Calculated properties

According to hybrid DFT (HSE06), C4H12Cl4S2Sn (P21/c) has a calculated direct gap E_g^dir of 3.83 eV, a calculated band gap in the presence of spin-orbit coupling of 3.83 eV and a calculated lowest direct bandgap including spin-orbit interaction of 3.83 eV.